Simulation summary

According to DFT (PBEsol), La2O2Te (space group P-3m1) has a calculated smallest valence-to-conduction band gap at the same k-point of 1.232 eV.
According to DFT-LDA, AuAlSe2 (space group P42/m) (same cell size and shape as AgAlSe2) has a calculated smallest valence-to-conduction band gap at the same k-point of 2.672 eV.
According to GW (G0W0 from HSE06), RbHO (space group Cmc21) has a calculated smallest valence-to-conduction band gap at the same k-point of 6.746 eV.
According to LAK, ZrCuSiAs-type LaZnAsO (space group P4/nmm) has a calculated smallest valence-to-conduction band gap at the same k-point of 1.083 eV. When it is measured, the optical gap is 1.5 eV (direct allowed; weak absorption tail below 3 eV, assigned with bulk data and calculations, optical absorption).